First-principles data

K2Rh3S4 [Fmmm] | r²SCAN | mean Bader basin volume V_Bader of K: 21.4 Å^3 | mean Bader basin volume V_Bader of Rh: 18.7 Å^3 | mean Bader basin volume V_Bader of S: 26.0 Å^3
CaPdAl2 [Pnma] | r²SCAN | mean Bader basin volume V_Bader of Ca: 14.1 Å^3 | mean Bader basin volume V_Bader of Pd: 33.2 Å^3 | mean Bader basin volume V_Bader of Al: 15.9 Å^3
Ti5Tc4Cu [P4/mmm] | r²SCAN | mean Bader basin volume V_Bader of Ti: 9.8 Å^3 | mean Bader basin volume V_Bader of Tc: 20.2 Å^3 | mean Bader basin volume V_Bader of Cu: 17.5 Å^3
AgTi2Te4 [P2/m] | r2SCAN+rVV10 | mean Bader basin volume V_Bader of Ag: 19.3 Å^3 | mean Bader basin volume V_Bader of Ti: 11.4 Å^3 | mean Bader basin volume V_Bader of Te: 35.4 Å^3
SrZn2Ga2 [I4/mmm] | r²SCAN | mean Bader basin volume V_Bader of Sr: 19.1 Å^3 | mean Bader basin volume V_Bader of Zn: 19.8 Å^3 | mean Bader basin volume V_Bader of Ga: 21.1 Å^3
Ti2Cu4Zn [Immm] | r²SCAN | mean Bader basin volume V_Bader of Ti: 11.4 Å^3 | mean Bader basin volume V_Bader of Cu: 13.1 Å^3 | mean Bader basin volume V_Bader of Zn: 16.9 Å^3
Li4TiIrO6 [C2] | r²SCAN | mean Bader basin volume V_Bader of Li: 2.9 Å^3 | mean Bader basin volume V_Bader of Ti: 6.8 Å^3 | mean Bader basin volume V_Bader of Ir: 12.0 Å^3 | mean Bader basin volume V_Bader of O: 12.7 Å^3
V2NiRh [P4/mmm] | r²SCAN | mean Bader basin volume V_Bader of V: 10.0 Å^3 | mean Bader basin volume V_Bader of Ni: 12.8 Å^3 | mean Bader basin volume V_Bader of Rh: 17.1 Å^3
Au2TiAl [Fm-3m] | r²SCAN | mean Bader basin volume V_Bader of Au: 23.9 Å^3 | mean Bader basin volume V_Bader of Ti: 10.0 Å^3 | mean Bader basin volume V_Bader of Al: 8.1 Å^3
Ca2WO5 [P21/c] | r²SCAN | mean Bader basin volume V_Bader of Ca: 11.8 Å^3 | mean Bader basin volume V_Bader of W: 8.6 Å^3 | mean Bader basin volume V_Bader of O: 14.1 Å^3
Hf2TiNiPd3As4 [Pm] | r²SCAN | mean Bader basin volume V_Bader of Hf: 13.6 Å^3 | mean Bader basin volume V_Bader of Ti: 10.4 Å^3 | mean Bader basin volume V_Bader of Ni: 13.2 Å^3 | mean Bader basin volume V_Bader of Pd: 18.0 Å^3 | mean Bader basin volume V_Bader of As: 20.4 Å^3
α-BaCaAlF7 | r²SCAN | mean Bader basin volume V_Bader of Ba: 23.4 Å^3 | mean Bader basin volume V_Bader of Ca: 11.3 Å^3 | mean Bader basin volume V_Bader of Al: 3.0 Å^3 | mean Bader basin volume V_Bader of F: 13.9 Å^3